According to r2SCAN meta-GGA, H1 K1 Rb2 Te1 (P4/mmm) (remark: without LO-TO splitting) has a highest Γ-point phonon frequency of 700 1/cm.
According to r2SCAN+D3(BJ), Al1 In1 O6 W1 (P$\bar{3}$1c) (remark: without LO-TO splitting) has a highest Γ-point phonon frequency of 833 1/cm.
According to r2SCAN meta-GGA, Al2 As2 Ga1 In1 Sb2 (Pm) ((010) in-plane biaxial strain of +1.5%) (remark: without LO-TO splitting) has a highest Γ-point phonon frequency of 341 1/cm.
At the DFT (PBEsol) level, B1 Ga3 P3 Sb1 (Amm2) (remark: without LO-TO splitting) shows a highest Γ-point phonon frequency of 619 1/cm.
According to DFT (PBEsol), Hf3 O8 Zr1 (P$\bar{4}$3m) (remark: without LO-TO splitting) has a highest Γ-point phonon frequency of 714 1/cm.
At the SOGGA level, Hg2 Se3 Zn1 (P3m1) (at 2 GPa) (remark: without LO-TO splitting) shows a highest Γ-point phonon frequency of 227 1/cm.
According to DFT (PBEsol), Al2 As1 In2 N3 (Cm) (same cell size and shape as In$_{2}$Al$_{2}$N$_{3}$P) (remark: without LO-TO splitting) has a highest Γ-point phonon frequency of 683 1/cm.
At the HSE06 hybrid DFT level, Al1 Mo2 W1 (Fm$\bar{3}$m) (remark: without LO-TO splitting) shows a highest Γ-point phonon frequency of 331 1/cm.